First-principles data

[HSE] chromium mercury oxide CrHgO2 (R-3m), up-up-down-down antiferromagnetic order: largest local spin magnetic moment μ_spin = 2.400 μ_B
[r²SCAN] magnesium vanadium fluoride MgVF6 (P4/mmm), P4/mmm-type order, 67% pairs of dissimilar atoms: largest local spin magnetic moment μ_spin = 0.989 μ_B, energy relative to the ordered Fm-3m structure = 27.42 meV per atom